Simulation summary

According to WC, Li2PbGeS3Se (space group Cmc21) (Cm order with 39% unlike pairs) (remark: doubtful: it includes the strain energy of another functional's geometry) has a ΔE relative to the Cm ordered structure (50% unlike pairs) of -1.386 meV/atom.
In experiments on unstrained CdMoO6Te (tetragonal, P-421m), the band gap is 3.59 eV. According to PBE0, tetragonal CdMoO6Te (space group P-421m) (+3% uniaxial deformation along [110], cell otherwise fixed) has a calculated minimum vertical band gap of 5.205 eV.
At the MACE-MPA-0 (machine-learned potential) level, tetragonal Fe3Pd3Pt2 (space group P-4m2) shows a volume of 14 Å³/atom.
In the lab, Ar (solid, Fm-3m) shows an electron mass of 0.45 m_e (from Wannier series of methyl iodide impurity, impurity absorption spectra). At the HSE06+D3 level, bcc Ar (space group Im-3m) shows a me* of 0.61 m₀.
According to HSE12s, trigonal MnNiO8S2 (space group P-3m1) has a calculated band gap of 6.7 eV.
According to r²SCAN, ZrCo2Sb2 (space group P-3m1) (at 6 GPa) has an electronic density of states near the Fermi level (within about 0.2 eV) of 0.662 states/eV per atom.
At the PBEsol level, tetragonal Hg4SSe2Te (space group I-42m) shows a volume of 29 Å³/atom.
At the vdW-DF2 level, hexagonal AgAlSr (space group P-62m) (in the unit cell of SrAgIn) shows an electronic density of states near the Fermi level (within about 0.2 eV) of 0.671 states/eV per atom.
At the r²SCAN level, tetragonal Co4FeGa5 (space group P4/mmm) (remark: doubtful) shows an electronic density of states near the Fermi level (within about 0.2 eV) of 0.446 states/eV per atom, a spin polarisation in the vicinity of the Fermi level of -14.63 % and a largest atomic spin magnetic moment of 2.628 μ_B.
According to HSE06, monoclinic AgAlCdTe3 (space group Cm) (ε_biax = -0.8% in the (001) plane) (remark: doubtful) has a hole effective mass (harmonic mean over directions) of 0.601 m₀.
At the optB88-vdW level, LaPtGaO6 (space group P312) shows a volume of 14 Å³/atom.
Measurements on unstrained SiC (phase not stated) find a band gap of 3.3 eV. At the LDA level, 27H-carborundum (ε_biax = +1% in the (0001) plane) shows a calculated band gap of 1.9 eV.
According to PBEsol+DMFT, tetragonal Al2MnRu3 (space group P4/mmm) (remark: not the ground state) has a calculated band gap of 0.0 eV.
At the EAM (force field) level, Fe3CoPt2 (space group C2/m) shows a volume of 12 Å³/atom.
At the SevenNet-l3i5 (machine-learned potential) level, Ga3B2P2Sb3 (space group I-4m2) (remark: doubtful: it relaxed to a cell whose proportions differ from the given one's by over 8%) shows a bulk modulus B0 of 50 GPa.
At the rev-vdW-DF2 level, orthorhombic C2N2S3 (space group Pnma) (P = 6 GPa) shows a hole effective mass (harmonic mean over directions) of 1.872 m₀.
At the PET-OMat-S+D3(BJ) (machine-learned potential) level, monoclinic AuRbSe2Te (space group C2/c) shows a volume of 30 Å³/atom.
According to rVV10, monoclinic C2O6S2Sb2 (space group C2/c) (P = 6 GPa) has a lowest optical-branch frequency at the BZ center (negative for an imaginary mode) of -63.88 cm⁻¹.
At the r²SCAN+SOC level, trigonal AsCa2I (space group P3m1) (+2.25% shear deformation between [0001] and [1-100]) (remark: doubtful) shows a me* of 0.76 m₀.
According to PBEsol+DMFT, trigonal N2NbTa (space group P-3m1) has a maximum long-time d-shell magnetic moment in the paramagnetic phase of 0.059 μ_B, a largest instantaneous d-shell moment m_inst of 1.600 μ_B and a quasiparticle mass enhancement of 1.060.
At the MN15-L level, orthorhombic Au4Br8CdHg (space group Amm2) shows a calculated band gap of 2.0 eV.
According to PBEsol, tetragonal BeHg4Se5 (space group I-4) (ε_biax = -1.6% in the (100) plane) has a calculated band gap of 0.0 eV.
At the MS-B86bl level, TiPd7 (space group P-6m2) shows a calculated band gap of 0.0 eV.
According to r²SCAN, monoclinic C2LiSe2 (space group C2/m) has a me* of 0.54 m₀.
According to MACE-MPA-0 (machine-learned potential), tetragonal Co2Ni9Rh (space group P4/mmm) has a GH of 102.9 GPa, a Young's modulus (Voigt–Reuss–Hill average) of 267.0 GPa, a C11 of 310.0 GPa, a C12 of 175.8 GPa, a C13 of 173.3 GPa and a C33 of 308.5 GPa.
At the PBEsol level, UIrSb (space group F-43m) shows a bulk modulus B0 of 145 GPa.
According to r²SCAN-L, Mg4PtCu3 (space group P4/mmm) has a formation energy of -0.3 eV atom⁻¹.
At the r²SCAN level, monoclinic Ca6SSe3Te2 (space group C2/m) shows a hole effective mass (harmonic mean over directions) of 0.423 m₀.
At the r²SCAN level, CaAgTe2 (space group P4/mmm) shows a formation energy of -0.9 eV atom⁻¹.
According to rVV10, orthorhombic C2N2S (space group Cmce) has a median ħω of optical transitions of 7.117 eV.
At the PBEsol level, Pt3Pd2Cu (space group P-3m1) (at 3 GPa) shows an electronic density of states near the Fermi level (within about 0.2 eV) of 1.495 states/eV per atom.
At the BEEF-vdW level, tetragonal Ag2CoCu (space group P4/mmm) shows a ΘD (elastic) of 270.7 K.